According to r²SCAN, LiMgPtSb (F-43m) has a phonon-limited resistivity at 300 K of 41.9 μΩ cm.